ωB97M-V/SMD//B3LYP-D4 with no outer waters predicts that [Fe(NH2OH)(OH)(H2O)4]+ (solvent: water) (octahedral, quintet, ligand bound by 1 amine N, protonated at O on N; ligand, in any protonation state: hydroxylamine) has a Fe–N(amine) Wiberg bond index of 0.17, a WBI of the Fe–O(hydroxide) bond of 0.32, a smallest Wiberg bond order among the Fe–OH2 bonds of 0.13 and a maximum iron–water bond order (Wiberg) of 0.14.